Calculations on CeZnPN (space group R-3m) with r2SCAN+rVV10 yield an atomic volume of 17 A^3/atom.
Calculations on La<sub>2</sub>Mn<sub>3</sub>P<sub>4</sub> (space group Ibam) with DFT (r2SCAN) yield a volumetric mass density of 5.22 g/cm3, a formation energy with respect to competing phases of 58 meV per atom, a cohesive energy E<sub>c</sub> of 4.51 eV per atom and a DOS at the Fermi level of 0.12 per eV per atom.
Calculations on RbMnP (space group P4/nmm) (transition: Néel) with r2SCAN linear response, mean field yield a T_N^MFA (linear response) of 1179 K.
With DFT (r2SCAN), we obtain for LiFeAlSi (space group F-43m) a bulk elastic modulus of 104 GPa.